Compound	Symmetry	Theory	Result
Sr2Ca3Ni2	C2/m	PBEsol	cell volume per atom 30 A^3/atom
Ru<sub>3</sub>Rh<sub>3</sub>Al<sub>2</sub>	Pmmm	MACE-MPA-0 (machine-learned potential)	lowest optical-branch frequency at the BZ center (negative for an imaginary mode) -59.31 1/cm